{"compound": "I6InPb2Tl", "space_group": "No. 38", "method": "PBE", "electron effective mass m* [m0]": 0.37}
{"compound": "θ-Al2Cu", "space_group": "I4/mcm", "system": "(101) surface, 7.6 Å film", "method": "PET-OMAD-S (machine-learned potential)", "specific surface energy [J/m^2]": 1.23}
{"compound": "As3Cl3Mn2P2", "space_group": "No. 157", "method": "r2SCAN+rVV10", "DOS within ~0.4 eV of E_F [states/eV per atom]": 0.141, "spin polarization near E_F [%]": 27.10, "largest single-site spin moment (m_max) [Bohr magnetons]": 4.220}
{"compound": "Cd3Se2Te (110)", "space_group": "No. 36", "system": "13.0 Å film", "method": "r2SCAN", "average nearest-neighbour interatomic distance [angstrom]": 2.648, "vertical distance between the film's topmost and bottommost nuclei [angstrom]": 12.23, "separation of the closest pair of atoms [angstrom]": 2.549}